O–O-preserving pathway for Nb–N cleavage by H₂O₂(aq) in a NbO(OH)₂-NHNbO(OH)₂ cluster representing the oxidized surface of niobium nitride, 3 further explicit waters, etchant at 1 mol/L, a path on which the metal first binds the new group | B3LYP-D4/C-PCM (remark: this method missed its lab check; rough, as its top isn't a saddle; the metal has fewer neighbors than in many solids, so may react far more easily than its film; the metal may hold too few waters; ωB97M-V's barriers on metals are below measured ones; forms with a further bridge, which can be much lower, were left out) | Gibbs energy rise at 25 °C (between the two points that set ωB97M-V's barrier): 20.4 kJ/mol
Cl substituting for Mo at the metastable form of the coincidence interface of tetragonal MoSi2(110) with O-terminated α-quartz SiO2(0001), one solute atom per 1.59 nm², matched at 9:7 surface cells, rotated by 19°, SiO2 strained by 4.4% and 4% | GGA-PBEsol (remark: not checked against measurements; an idealized interface, with no sites tried inside the SiO2; the partner has distorted; the clean interface may be only metastable; a lower, rearranged form isn't counted; the solute relaxes over 1 Å off that site) | segregation energy from a substitutional site in bulk MoSi2 (negative if bound) (most stable site): -6.36 eV
amorphous InGaZnO_x (In/Ga/Zn molar ratio 3/1/2), O atom (bonded to 1 In and 3 Zn; 3.35 Å from the defect) at an O vacancy holding one H (charge +1; as H on metal; the missing O was bonded to 2 In and 2 Zn; nearest metals Zn at 1.9 Å, In at 2.1 Å, In at 2.9 Å, Zn at 3.1 Å and Ga at 3.1 Å) | LAK on r2SCAN geometries (remark: such values missed their lab check; a learned potential made the glass; the sign means little, as η is near 1) | quadrupole coupling C_Q of ¹⁷O: -2.65 MHz
indium phosphide (F-43m, no. 216), 1/6[11-2](111) slip, in the glide set, beside an intrinsic fault, as in twinning | r²SCAN (remark: not checked against measurements) | unstable stacking fault energy (relaxed only along the normal, relative to the perfect crystal): 1114 mJ/m² | fraction of the slip at the energy's maximum (relaxed only along the normal): 0.5 | greatest restoring stress (relaxed only along the normal): 14.91 GPa | fault energy after the whole slip (relaxed only along the normal, relative to the perfect crystal): 21.5 mJ/m²
hydrogen-passivated Si₀.₅Ge₀.₅(100)-2×1 surface with a single H bonded to every dimer atom, etch step (*Si)2SiH2 + H(g) → (*Si)SiH3 + *Si• (H• breaking the Si-Si back bond; once the site has reacted with 1 H2), at a site with one Si that starts bonded to H at 1.49, H at 1.49, Si at 2.35 and Si at 2.35 Å, whose 2.35 Å bond breaks, 1.22 nm² cell | r2SCAN+rVV10 (remark: not checked against measurements; one random arrangement of the alloy) | reaction energy (from the separated reactants to the product): -1.07 eV
HfCl4 adsorbed on graphite(0001), coverage 0.77 per nm², intact | r2SCAN+rVV10 | net Bader charge on the adsorbate: 0.00 e | work function change on adsorption: 0.08 eV
CuAu-I ordered InGaAs2 (P-4m2), vacancy of Ga, net spin 1 μB at charge -2 and 0 μB at charge -3 | DD-r2SCAN + one-dimensional multiphonon theory with HSE06 coupling (remark: depends on where the coupling is taken; such values missed their lab check badly, and real capture can be far faster) | direct multiphonon capture cross-section at 300 K (electron capture at charge -2): 2.8e-18 cm²
the gas-phase dissociation SiMe2(NHMe) → SiMe2 + NHMe | PBE0-D3(BJ)//ωB97X-D3(BJ) (remark: not checked against measurements) | bond dissociation energy at 0 K: 3.23 eV
Be–Ar pair (neutral atoms, isolated), lowest electronic state found, the interaction energy over the bare nuclei's repulsion | scalar-relativistic r2SCAN (remark: not checked against measurements) | screening function (1.3 Å apart): 0.0109 | screening function (1.4 Å apart): 0.00809 | screening function (1.5 Å apart): 0.00620 | screening function (1.6 Å apart): 0.00489 | screening function (1.8 Å apart): 0.00331 | screening function (2 Å apart): 0.00240
TaF₅ + SiCl₃ → TaF₄ + SiCl₃F (abstraction, gas phase) | transition-state theory with Eckart tunneling on ωB97M-V//ωB97X-D3(BJ) (remark: not checked against measurements; a lower saddle may exist; strong spin-orbit coupling is left out) | log10 of the rate constant in cm³ molecule⁻¹ s⁻¹ (100 °C, high-pressure limit): -17.2 | log10 of the rate constant in cm³ molecule⁻¹ s⁻¹ (200 °C, high-pressure limit): -16.8 | log10 of the rate constant in cm³ molecule⁻¹ s⁻¹ (300 °C, high-pressure limit): -16.5 | log10 of the rate constant in cm³ molecule⁻¹ s⁻¹ (400 °C, high-pressure limit): -16.2
RuF₅ + SiH₃ → RuF₄ + SiH₃F (abstraction, gas phase) | r2SCAN-D4//ωB97X-D3(BJ) (remark: the same calculation in ωB97M-V missed its lab check on transition metals' reaction enthalpies) | reaction enthalpy at 298 K: -319.8 kJ/mol
lanthanum and tantalum co-doped HfO₂, monoclinic P21/c polymorph, 3.12% and 3.12% of cation sites respectively, stress-free, one quasi-random Hf30LaTaO64 cell | r²SCAN (remark: not checked against measurements) | shortest edge of the pseudocubic cell: 5.132 Å | middle edge of the pseudocubic cell: 5.197 Å | longest edge of the pseudocubic cell: 5.305 Å